First-principles data

Compound & Theory & Remark & Result \\
\hline
a single Al adatom at an A step (with a square microfacet), with In in every second site of its edge, of Al(111) & transition-state theory on PBEsol with r2SCAN+rVV10's prefactor & the same calculation in r2SCAN+rVV10 missed its lab check on barriers; the adatom is metastable, as it's lower once it enters or rearranges the surface; the added element's arrangement is assumed & per-path rate constant for interlayer hopping down the step at 25 °C 310 s⁻¹; per-path rate constant for interlayer hopping down the step at 100 °C 35000 s⁻¹; per-path rate constant for interlayer hopping down the step at 250 °C 7.5e+06 s⁻¹; per-path rate constant for interlayer hopping down the step at 400 °C 1.5e+08 s⁻¹ \\
single adatom of Au at a step of type A (square microfacet) on Ti(0001) & transition-state theory on r2SCAN+rVV10 with PBEsol's prefactor & this method missed its lab check on barriers & per-path rate constant for interlayer hopping down the step at 25 °C 1700 s⁻¹; per-path rate constant for interlayer hopping down the step at 100 °C 110000 s⁻¹; per-path rate constant for interlayer hopping down the step at 250 °C 1.2e+07 s⁻¹; per-path rate constant for interlayer hopping down the step at 400 °C 1.6e+08 s⁻¹ \\
Co/Ni(100), single adatom at a close-packed step & transition-state theory on r2SCAN+rVV10 with RPBE's prefactor & this method missed its lab check on barriers & per-path rate constant for interlayer hopping down the step at 25 °C 1.5e-08 s⁻¹; per-path rate constant for interlayer hopping down the step at 100 °C 0.00020 s⁻¹; per-path rate constant for interlayer hopping down the step at 250 °C 9.3 s⁻¹; per-path rate constant for interlayer hopping down the step at 400 °C 3700 s⁻¹ \\
single adatom of Pd at a step of type A (square microfacet) on Pt(111) & transition-state theory on r2SCAN+rVV10 with PBEsol's prefactor & this method missed its lab check on barriers; the slab's magnetism may be an artefact & per-path rate constant for interlayer hopping down the step at 25 °C 1500 s⁻¹; per-path rate constant for interlayer hopping down the step at 100 °C 100000 s⁻¹; per-path rate constant for interlayer hopping down the step at 250 °C 1.3e+07 s⁻¹; per-path rate constant for interlayer hopping down the step at 400 °C 1.9e+08 s⁻¹ \\
a single Zn adatom at a close-packed step of Au(100) & transition-state theory on RPBE with r2SCAN+rVV10's prefactor & the same calculation in r2SCAN+rVV10 missed its lab check on barriers & per-path rate constant for interlayer hopping down the step at 25 °C 7600 s⁻¹; per-path rate constant for interlayer hopping down the step at 100 °C 470000 s⁻¹; per-path rate constant for interlayer hopping down the step at 250 °C 5.2e+07 s⁻¹; per-path rate constant for interlayer hopping down the step at 400 °C 7.1e+08 s⁻¹ \\
single adatom of Ag at a step of type A (square microfacet) on Zr(0001) & transition-state theory on RPBE with PBEsol's prefactor & the same calculation in r2SCAN+rVV10 missed its lab check on barriers; the program warned about an electronic state; the slab's magnetism may be an artefact & per-path rate constant for interlayer hopping down the step at 25 °C 750000 s⁻¹; per-path rate constant for interlayer hopping down the step at 100 °C 1.4e+07 s⁻¹; per-path rate constant for interlayer hopping down the step at 250 °C 3.7e+08 s⁻¹; per-path rate constant for interlayer hopping down the step at 400 °C 2.3e+09 s⁻¹ \\
Fe/Rh(100), single adatom at a close-packed step & transition-state theory on r2SCAN+rVV10 with PBEsol's prefactor & this method missed its lab check on barriers; the program warned about an electronic state; the slab's magnetism may be an artefact & per-path rate constant for interlayer hopping down the step at 25 °C 7.3e-11 s⁻¹; per-path rate constant for interlayer hopping down the step at 100 °C 2.7e-06 s⁻¹; per-path rate constant for interlayer hopping down the step at 250 °C 0.43 s⁻¹; per-path rate constant for interlayer hopping down the step at 400 °C 330 s⁻¹ \\
a single Nb adatom at an A step (with a square microfacet) of Cu(111) & transition-state theory on r2SCAN+rVV10 & this method missed its lab check on barriers; the adatom is metastable, as it's lower once it enters or rearranges the surface & per-path rate constant for interlayer hopping down the step at 25 °C 0.00071 s⁻¹; per-path rate constant for interlayer hopping down the step at 100 °C 0.86 s⁻¹; per-path rate constant for interlayer hopping down the step at 250 °C 2900 s⁻¹; per-path rate constant for interlayer hopping down the step at 400 °C 260000 s⁻¹ \\
a single Pd adatom at a B step (with a triangular microfacet) of Ru(0001) & transition-state theory on PBEsol & the same calculation in r2SCAN+rVV10 missed its lab check on barriers & per-path rate constant for interlayer hopping down the step at 25 °C 180 s⁻¹; per-path rate constant for interlayer hopping down the step at 100 °C 17000 s⁻¹; per-path rate constant for interlayer hopping down the step at 250 °C 3.2e+06 s⁻¹; per-path rate constant for interlayer hopping down the step at 400 °C 5.8e+07 s⁻¹ \\
individual W adatom at the Mg(0001) B-step with triangular microfacets & transition-state theory on r2SCAN+rVV10 & this method missed its lab check on barriers; the search for paths was incomplete; the adatom is metastable, as it's lower once it enters or rearranges the surface; a saddle lies slightly off the traced path; functionals disagree on its spin & per-path rate constant for interlayer hopping down the step at 25 °C 820 s⁻¹; per-path rate constant for interlayer hopping down the step at 100 °C 58000 s⁻¹; per-path rate constant for interlayer hopping down the step at 250 °C 7.4e+06 s⁻¹; per-path rate constant for interlayer hopping down the step at 400 °C 1.1e+08 s⁻¹ \\
single adatom of In at a step of type A (square microfacet) on Re(0001) & transition-state theory on RPBE with r2SCAN+rVV10's prefactor & the same calculation in r2SCAN+rVV10 missed its lab check on barriers; only a scale, as the barrier is under 3 kT & per-path rate constant for interlayer hopping down the step at 250 °C 9e+10 s⁻¹; per-path rate constant for interlayer hopping down the step at 400 °C 1.5e+11 s⁻¹ \\
a single Mg adatom at a B step (with a triangular microfacet) of Pd(111) & transition-state theory on RPBE with PBEsol's prefactor & the same calculation in r2SCAN+rVV10 missed its lab check on barriers; the slab's magnetism may be an artefact & per-path rate constant for interlayer hopping down the step at 25 °C 1400 s⁻¹; per-path rate constant for interlayer hopping down the step at 100 °C 100000 s⁻¹; per-path rate constant for interlayer hopping down the step at 250 °C 1.5e+07 s⁻¹; per-path rate constant for interlayer hopping down the step at 400 °C 2.3e+08 s⁻¹ \\
single adatom of Bi at a step of type A (square microfacet) on Ag(111) & transition-state theory on RPBE with r2SCAN+rVV10's prefactor & the same calculation in r2SCAN+rVV10 missed its lab check on barriers & per-path rate constant for interlayer hopping down the step at 25 °C 320 s⁻¹; per-path rate constant for interlayer hopping down the step at 100 °C 26000 s⁻¹; per-path rate constant for interlayer hopping down the step at 250 °C 4e+06 s⁻¹; per-path rate constant for interlayer hopping down the step at 400 °C 6.4e+07 s⁻¹ \\
individual Ni adatom at the Os(0001) B-step with triangular microfacets & transition-state theory on RPBE with r2SCAN+rVV10's prefactor & the same calculation in r2SCAN+rVV10 missed its lab check on barriers & per-path rate constant for interlayer hopping down the step at 25 °C 570000 s⁻¹; per-path rate constant for interlayer hopping down the step at 100 °C 1.2e+07 s⁻¹; per-path rate constant for interlayer hopping down the step at 250 °C 4.1e+08 s⁻¹; per-path rate constant for interlayer hopping down the step at 400 °C 2.8e+09 s⁻¹ \\
individual Rh adatom at the Hf(0001) B-step with triangular microfacets & transition-state theory on PBEsol & the same calculation in r2SCAN+rVV10 missed its lab check on barriers & per-path rate constant for interlayer hopping down the step at 25 °C 1.1e-17 s⁻¹; per-path rate constant for interlayer hopping down the step at 100 °C 8.9e-12 s⁻¹; per-path rate constant for interlayer hopping down the step at 250 °C 4.8e-05 s⁻¹; per-path rate constant for interlayer hopping down the step at 400 °C 0.26 s⁻¹ \\